When LiAl$_{2}$VN$_{4}$ (lithium aluminum vanadium nitride) in Cmmm, orthorhombic is calculated with DFT-r2SCAN, the average volume per atom is 8.4 Å³/atom. We ran DFT-r2SCAN on the (10$\bar{1}$) face of Mg$_{5}$CdS$_{6}$ (magnesium cadmium sulfide) in C2/m, monoclinic and found that its E$_{surf}$ is 0.47 J/m^2.